Computed values

## Y₃Si₅/Si(001), with N segregation
r2SCAN results
specific interface energy γi: 0.59 J/m2

## Ni3Ge on Ge(110)
r2SCAN results
specific interface energy γi: 0.81 J/m2